Simulation summary

GGA-PBEsol run on TiAu2MgGe2 (space group R3m), Sb_Ge defect (4-fold site), with 25% antimony (remark: doubtful) finished: net spin moment of the cell = 0.461 μB, largest spin moment on one atom = 0.324 μB
GGA-PBEsol run on full-Heusler SnCo2Ti, Sn_Co^{×} defect, relative to the pure elements, supercell of 32 atoms finished: defect formation energy = 3.56 eV
GGA-PBE run on Al3Co2(100) (space group C2/m), d_slab = 14.8 Å (remark: doubtful: the cells may differ in a second way, such as a distortion that only some of them made, so their differences needn't come from the stated change) finished: work function = 3.82 eV
HSE06+D4 run on InCuPI(11-20) (space group R3m), d_slab = 6.2 Å finished: calculated band gap = 1.46 eV
HSE run on Ga2AlIn3P3As3 (space group P31m) finished: calculated band gap = 0.80 eV
PBE+D3(BJ) run on Te6O11Br2 (space group Cmcm), O_i^{×} defect, relative to the pure elements, supercell of 38 atoms finished: defect formation energy = 2.11 eV
r2SCAN+D3(BJ) run on BiSbSeTe2 (space group P2_1/m), As_Te defect (next to 2 Bi and 1 Sb), with 25% arsenic finished: calculated widest gap near the Fermi level = 0.415 eV, calculated gap between filled and empty levels = 0.000 eV
PET-MAD-S 1.6 (machine-learned potential) run on PbSiS3 (space group R3c) finished: shear modulus (Hill average) = 5.88 GPa, Young's modulus (Hill average) = 16.24 GPa, elastic constant C11 = 49.00 GPa, elastic constant C12 = 21.06 GPa, elastic constant C13 = 15.63 GPa, elastic constant C33 = 22.45 GPa
HSE03 run on GaBAl6N8 (space group F-43m) finished: calculated band gap = 4.21 eV
GGA-PBE run on rock-salt LiBr (space group Fm-3m), (001) surface, 8.3 Å film finished: surface energy = 0.10 J/m²
r²SCAN run on TiWRh2 (space group P4/mmm), (110) surface, 7.9 Å film finished: density of states within about 0.2 eV of the Fermi level = 0.847 states/eV per atom
GGA-PBE run on ordered Cd0.5Zn0.5O (space group C222) finished: volume = 14.4 Å³ per atom
revPBE run on NiRuGe2(110) (space group P4/mmm), d_slab = 8.5 Å (remark: doubtful: it includes the strain energy of another functional's geometry) finished: surface energy = 0.45 J/m²
WC run on InBPSb (space group P3m1), (11-20) surface, 3.9 Å film (remark: doubtful: it includes the strain energy of another functional's geometry) finished: surface energy = 0.54 J/m²
GGA-PBE run on GaCsS2-mC16 finished: shortest distance between two atoms = 2.325 Å
GGA-PBEsol run on ordered Hf0.5Ti0.5Si(100) (space group Pmn2_1), d_slab = 7.4 Å (remark: doubtful: it includes the strain energy of another functional's geometry) finished: surface energy = 2.12 J/m²